First-principles data

- decomposition of adsorbed SiCl2CH3 to adsorbed CH3 and adsorbed SiCl2 on the Ir(111) surface: harmonic transition-state theory on optB88-vdW//rev-vdW-DF2 (remark: the same calculation in rev-vdW-DF2 missed its lab check on barriers) log10 of the forward rate constant in s⁻¹ (200 °C) 4.5, log10 of the forward rate constant in s⁻¹ (300 °C) 5.8, log10 of the forward rate constant in s⁻¹ (400 °C) 6.8, log10 of the backward rate constant in s⁻¹ (300 °C, per site at unit coverages) 4.3